First-principles data

When Sn2Cd3S3Se2 [Imm2] is calculated with r2SCAN, the enthalpy of formation is -0.47 eV per atom.

We ran PBEsol on CrMn2Co [Fm-3m, cubic] (remark: doubtful) and found that its net spin moment is 1.20 μ_B/atom.

When CoNi2Cu2 [Imm2, orthorhombic] is calculated with MACE-MPA-0 (machine-learned potential) (remark: without LO-TO splitting), the ω_max(Γ) is 242 cm^-1.

When Ba6FeCoC8 [P-1, triclinic] is calculated with PBEsol+DMFT, the calculated band-gap energy is 0.00 eV.

When BePb4SSe4 [I4/m, tetragonal] is calculated with r2SCAN, the volume per atom is 26.3 Å3/atom.

When C12H12N2Te2 [P-1] (at 6 GPa) is calculated with TASK, the direction-averaged hole mass mh (harmonic mean) is 0.799 mₑ.

We ran r2SCAN on Hg2BeTe3 [P-3m1, trigonal] and found that its crystal density is 8.684 g/cm^3, its average nearest-neighbor distance ⟨dNN⟩ is 2.872 angstrom, its a is 4.098 angstrom, its lattice constant c is 10.43 angstrom and its average of the 6 shortest interatomic distances from the Be site is 2.747 angstrom.

When Au4Ag [I4/m, tetragonal] is calculated with SCAN, the electronic density of states near the Fermi level (within about 0.2 eV) is 0.264 states/eV per atom.

We ran r2SCAN on Au6CdBi [Pmm2] and found that its electronic density of states near the Fermi level (within about 0.2 eV) is 0.237 states/eV per atom.

When CdMg5Te6 [P3m1] is calculated with HSE06, the calculated band-gap energy is 2.58 eV.

We ran TM on Pb2SiS4 [Ama2] and found that its direction-averaged hole mass mh (harmonic mean) is 0.954 mₑ.

We ran r2SCAN on Co4PdNi [P-6m2, hexagonal] and found that its enthalpy of formation is 0.03 eV per atom.